formula & space group & case & functional & formation energy [eV] \\
\hline
V2NiRh5 & I4/mmm & neutral vacancy on the vanadium sublattice (v_{V}), V-rich & r²SCAN & 2.92 \\
Ba5ScTi4O15 & Cm & neutral vacancy on the Sc sublattice (V_{Sc}), Sc-rich & r²SCAN & 11.35 \\